DFT results

At the PBEsol level, La2YBiTe2 (space group C2) shows a transverse speed of sound in a polycrystal of 1.974 km/s and an elastic Debye temperature of 206.8 K.
According to PBEsol, monoclinic Al2 Cs2 P2 S1(010) surface (space group No. 12) (7.9 Å thick film) has a surface energy of 0.46 J/m².
At the r²SCAN+D3(BJ) level, tetragonal cadmium diarsenide(001) surface (space group No. 92) (5.1 Å thick film) shows a surface energy of 0.48 J/m².
At the PET-OMat-S (machine-learned potential) level, the Ba(Sr) defect in orthorhombic Ag4 Sn3 Sr2 Zn1 (space group No. 21) (substituted fraction x = 1/6) shows a substitution energy of -0.12 eV.
According to r2SCAN, tetragonal Al1 Ru3 Ta2(101) surface (space group No. 123) (8.8 Å thick film) has a density of states within about 0.2 eV of the Fermi level of 0.588 states/eV per atom.
At the HSE06 level, orthorhombic Ir2 Sb2 Ta1 Y1(100) surface (space group No. 31) (11.2 Å thick film) shows an ionization potential of 4.15 eV.
According to PBEsol, the Ge(Al) defect (site 1 of 3) in orthorhombic Al5 Ni1 Rh6 (space group No. 65) (substituted fraction x = 1/15) has a lattice constant a of 4.182 Å, a lattice constant b of 12.56 Å, a lattice constant c of 5.927 Å, a mean distance from the doped site to its 8 nearest neighbours of 2.542 Å and a change in volume per atom of 0.151 %.
At the PBEsol level, tetragonal Ag2 Pt1 Y3 (space group No. 123) shows a calculated band gap of 0.00 eV.
At the HSE06 level, monoclinic B1 Br1 Cl4 La4(010) surface (space group No. 12) (8.2 Å thick film) shows a work function of 2.10 eV.
At the HSEsol+SOC level, a (100) film of TaWMo (about 13 Å thick, with Co for the outermost Mo) shows a calculated band gap of 0.00 eV.
According to HSE06, orthorhombic diyttrium tritelluride(010) surface (space group No. 70) (12.1 Å thick film) has a calculated smallest direct gap of 1.512 eV.
According to HISS, rhombohedral C1 Mn2 Zn1(11-20) surface (space group No. 166) (7.0 Å thick film) has a net magnetic moment of 1.57 μB per atom.
According to HSE06, the (100) surface of MgCdZn3Te5 (space group Imm2) (6.6 Å film) has a calculated smallest direct gap of 2.489 eV.
According to HSE06, the (100) surface of AlB5N6 (space group C2) (7.9 Å film) has an electron affinity of 4.22 eV.
According to mTASK, L12 PtCu3 has a density of states within about 0.4 eV of the Fermi level of 0.426 states/eV per atom.
According to PBEsol, the As(i)⁰ defect in tetragonal As3 In1 Ir4 La2 (space group No. 115) (30-atom supercell, elemental reference states) has a formation energy of 1.18 eV.
According to HSE06, the (100) surface of Ti2Ta5 (space group I4/mmm) (4.9 Å film) has a density of states within about 0.2 eV of the Fermi level of 0.728 states/eV per atom.
At the HSE06 level, a neutral Sn-on-Co antisite in CoZnSnO4 (space group Imma) (28-atom cell) (remark: doubtful: the moment doesn't fit the electron count, so bands are partly filled on this k-mesh) shows a calculated gap between filled and empty levels of 0.000 eV, a net spin moment of the cell of 7.75 μB and a largest spin moment on one atom of 2.638 μB.
According to r2SCAN, the (100) surface of Sr3Al2Sn2 (space group Immm) (11.1 Å film) has a mean distance to the nearest neighbour of 3.001 Å, a distance between the film's outermost nuclei of 9.262 Å and a shortest distance between two atoms of 2.509 Å.
According to r2SCAN, monoclinic Na2 Ni2 S4 Ti1(010) surface (space group No. 12) (5.2 Å thick film) has an electron affinity of 4.21 eV.
According to HSE06, S substituting for N in Ti3TaN (space group Pm-3m) (1 in 8) has a density of states within about 0.4 eV of the Fermi level of 0.405 states/eV per atom.
At the HSE06 level, the (100) surface of Ti3Al (space group I4/mmm) (5.9 Å film) (remark: doubtful: it includes the strain energy of another functional's geometry) shows a surface energy of 1.98 J/m².
At the r2SCAN level, tetragonal Ba1 In5 Y4(101) surface (space group No. 123) (11.1 Å thick film) shows a work function of 3.26 eV.
According to PBEsol, the F(O) defect (4-fold site) in hexagonal O6 Rb1 Sc1 Se2 (space group No. 186) (substituted fraction x = 1/24) has a substitution energy of -0.33 eV.
According to HSE12s, tetragonal Ca1 Sb1 Sr1(100) surface (space group No. 139) (4.8 Å thick film) has a calculated smallest direct gap of 0.656 eV.
According to r2SCAN, monoclinic Ca2 I1 N2(010) surface (space group No. 15) (4.1 Å thick film) has a work function of 2.47 eV.
According to r²SCAN+SOC, orthorhombic Ag1 W5 (space group No. 65) has a formation energy of 0.48 eV per atom.
According to EAM (force field), rhombohedral Ag2 Cu3(10-11) surface (space group No. 166) (9.4 Å thick film) has a surface energy of 1.03 J/m².
At the BLYP level, a film, in (010) orientation, of C5 Ti3 V2 (thickness: approx. 8 Å) shows a density of states within about 0.2 eV of the Fermi level of 0.272 states/eV per atom.
At the HSE06 level, tetragonal As1 Mg2 P1 Pt5 (space group No. 99) (remark: doubtful: it includes the strain energy of another functional's geometry) shows a formation energy of -0.73 eV per atom.
According to TM, Ag2GeSTe2 (space group Cmc21) has a calculated smallest direct gap of 0.416 eV.
At the PET-OMat-S (machine-learned potential) level, orthorhombic Al2 Fe9 Ga1 (space group No. 71) shows a transverse speed of sound in a polycrystal of 2.482 km/s and an elastic Debye temperature of 364.3 K.